Formula; Symmetry; Case; Functional; Migration barrier for Li by vacancies along the easiest path, by a learned potential [eV]
LiCu2Si; Fm-3m; ion: Li, by: vacancy, directions: 1; a learned potential (on structures that it relaxed and DFT didn't); 1.71
LiCoP3O9; P1; ion: Li, by: vacancy, directions: 1; a learned potential (on structures that it relaxed and DFT didn't); 1.53